When hexagonal NaSb₃Zn₄ (space group P6₃/mmc) (r2SCAN-optimized geometry) is calculated with HSE06 + Boltzmann transport with a constant relaxation time (remark: the same calculation in r2SCAN missed its lab check on Hall coefficients for a constant mean free path; its Fermi surface is small, so slight doping could change this greatly; it has a gap, or nearly one, in some functional, so may be no metal; the mean Hall coefficient's sign depends on the scattering that is assumed; may not be converged; so anisotropic that a polycrystal's value can lie far from the mean), the ordinary Hall coefficient for B ∥ a and ω_cτ ≪ 1 at 295 K (R_H < 0 for electrons) is -136 ×10⁻¹⁰ m³/C, the low-field ordinary Hall coeff. (295 K, B ∥ c, n-type negative) is -2000 ×10⁻¹⁰ m³/C and the direction-averaged ordinary low-field Hall coefficient R_H at 295 K (negative for electrons) is -756 ×10⁻¹⁰ m³/C.

We ran HSE06 ΔSCF on r2SCAN+rVV10 geometries on a C atom (in C4H10Al; bonded to 2 H, C and Al; one of 2 alike) of reacted AlEt3 (split into C4H10AlCl (with Cl from the slab, with no bond to the surface) and C2H5 (on Si)) on Cl-terminated Si(100)-(2×1) (one Cl per dimer atom) (surface coverage 0.85 nm⁻²) (remark: its lab check passed, but had no case like this; other products may be lower) and found that its C 1s core ionization energy (relative to the vacuum level of the surface with no adsorbate, calibrated using one experimental peak) is 288.43 eV.